Simulation summary

[PBEsol+DMFT at 600 K with a fixed double counting, paramagnetic] Fe2IrPt [I4/mmm, #139], double counting: fixed, kelvin: 600: gap in the paramagnetic DMFT spectral function = 0.0 eV, largest long-lived local moment along one axis in paramagnetic DMFT = 2.4 Bohr magnetons, largest DMFT instantaneous on-site magnetic moment (z component) = 2.69 Bohr magnetons
[PBEsol+DMFT at 600 K with a fixed double counting, paramagnetic] CsCo2As2 [I4/mmm, #139], double counting: fixed, kelvin: 600: gap in the paramagnetic DMFT spectral function = 0.0 eV, mass enhancement m*/m from DFT+DMFT = 1.3, linear specific-heat coefficient γ (DMFT, per f.u.) = 6.9 mJ/(mol K²), largest long-lived local moment along one axis in paramagnetic DMFT = 0.1 Bohr magnetons, largest DMFT instantaneous on-site magnetic moment (z component) = 1.44 Bohr magnetons